Simulation summary

| compound | space group | system | functional | remark | result |
|---|---|---|---|---|---|
| SnSiGe2 | P-4m2 | Pb substituting for Si (site 1 of 2), 1 in 8 | rVV10 | - | computed gap between filled and empty levels 0.000 eV |
| W2V2S5Se3 | P3m1 | neutral vanadium vacancy (Vac_{V}) (next to 6 S), 36 atoms/cell | r²SCAN+D3(BJ) | doubtful: the k-mesh, or the interpolation on it, may be too coarse | spin polarisation near the Fermi level -4.07 %; net spin moment of the cell 3.542 μB |
| YSc4N5 | I4/m | (100)-oriented surface, t_film = 3.6 Å | LDA | doubtful: it includes the strain energy of another functional's geometry | surface energy 1.85 J/m2 |
| Sc4Ir2Si | R-3m | - | r²SCAN | - | volume 18.8 Å³/atom |
| CoPdSi | P4/nmm | neutral Si-on-Pd antisite, 24-atom cell, from the pure elements | vdW-DF3-opt1 | - | formation energy 1.19 eV |
| anti-CdI2-type Ti2O | P-3m1 | substitutional N on the O site (NO), x_N = 11.1% | PBEsol | doubtful: the average over energy may be far from the value at the Fermi level itself, and can even change the other way | density of states within about 0.4 eV of the Fermi level 0.460 states/eV per atom |
| VSnS4 | P2/c | 2D sheet, 1-layer slab | HSE06+D3(BJ) | doubtful | ionization energy 6.91 eV |
| SrLa7 | Immm | (100)-oriented surface, t_film = 9.2 Å | HSE06 | - | computed band gap 0.00 eV |